First-principles data

Within PBEsol, the (001) facet of MnWO4 in P2/c (slab thickness = 7.5 Å) is found to have an electron affinity of 4.5 eV.

Within RPBE, the (100) surface of GaAl2N3 in Cmc21 (9.4 Å film) is found to have an electron affinity of 2.9 eV.

Within HSE06@PBE, the (100) facet of InAl2PAs2 in I-4m2 (slab thickness = 4.1 Å) is found to have an electron affinity of 3.4 eV.

The (001) facet of GdFeO3-type BaZrS3 (slab thickness = 13.9 Å) was studied in HSE06@PBE, where its electron affinity equals 4.3 eV.

A 2D form of SnSSe in P6_3mc (2 monolayers) was studied in LDA+SOC (remark: doubtful), where its electron affinity equals 5.9 eV.

A 2D form of rhombohedral WS2 (1-layer) was studied in r²SCAN+D3(BJ)-ATM, where its electron affinity equals 4.0 eV.

Within LDA, a 2D form of InBr3 in C2/m (1-layer) is found to have an electron affinity of 4.2 eV.

Within HSE06, a (11-20)-cut slab of InGaNAs (~7 Å thick, indexed on the ordered crystal's axes, outermost As replaced by Sb) is found to have an electron affinity of 4.3 eV.

Within PBE0@PBE, the (0001) facet of α-quartz GeO2 in P3_121 (slab thickness = 7.6 Å) is found to have an electron affinity of 4.7 eV.

Within PBEsol+D3(BJ), the (100) facet of In3PAs2 in I-4m2 (slab thickness = 8.5 Å) is found to have an electron affinity of 4.1 eV.

The (11-20) facet of hexagonal-diamond Ge in P6_3/mmc (H-capped slab of thickness 10.0 Å) was studied in HSE06, where its electron affinity equals 3.1 eV.

A sheet of Sn4Se5S3 in Cm (3 layers) was studied in LDA (remark: doubtful), where its electron affinity equals 5.5 eV.

Within HSE06@PBE, the (010) facet of Ga3PAs2 in Imm2 (slab thickness = 11.8 Å) is found to have an electron affinity of 3.8 eV.

The (001) facet of MgF2 in Pa-3 (slab thickness = 9.9 Å) was studied in PBE, where its electron affinity equals 2.5 eV.

Within PBEsol, the (11-20) facet of MgSnN2 in R3m (slab thickness = 6.8 Å) is found to have an electron affinity of 4.7 eV.

The (11-20) facet of GaAl2PAs2 in P3m1 (slab thickness = 5.9 Å) was studied in HSE06@PBE, where its electron affinity equals 4.8 eV.